DFT results

Compound  Symmetry  Case  Theory  Remark  Result
InIr₄Ti₃  P4/mmm, #123  neutral indium vacancy defect, 32-atom supercell  optB88-vdW  -  density of states within about 0.4 eV of the Fermi energy 0.630 states/eV per atom
Ni5O8  C2/m  -  PBEsol  not the ground state  density of states within about 0.4 eV of the Fermi energy 0.518 states/eV per atom; spin polarisation near the Fermi level -16.31 %; maximum site-projected spin moment 0.971 Bohr magnetons
Sr₈AsP₅  I4̄, #82  substitutional calcium impurity at the strontium site (site 1 of 2), doped with 12.5% calcium  PBEsol  -  density of states within about 0.4 eV of the Fermi energy 0.811 states/eV per atom
TiHf₆C₇  R3̄m, #166  -  r2SCAN+SOC  -  density of states within about 0.4 eV of the Fermi energy 0.126 states/eV per atom
NiCoZr₂  P2₁/m, #11  -  EV93  -  density of states within about 0.4 eV of the Fermi energy 0.827 states/eV per atom
Al₆Ni₄CoIr  Fmm2, #42  substitutional silicon impurity at the aluminum site (next to 6 Al, 2 Co, 2 Ir and 4 Ni), on 1 of 12 sublattice sites  r2SCAN+SOC  -  density of states within about 0.4 eV of the Fermi energy 0.468 states/eV per atom
VTaSi₂As₂  P4mm, #99  substitutional chromium impurity at the vanadium site, on 1 of 4 sublattice sites  HSE06  -  density of states within about 0.4 eV of the Fermi energy 0.189 states/eV per atom; spin polarisation near the Fermi level 0.01 %; total spin magnetic moment of the cell 1.581 Bohr magnetons; maximum site-projected spin moment 2.225 Bohr magnetons
Ga₅InN₄As₂  Cm, #8  neutral nitrogen-on-arsenic antisite defect (next to 3 Ga and 1 In), 36-atom supercell  PBEsol  -  density of states within about 0.4 eV of the Fermi energy 0.045 states/eV per atom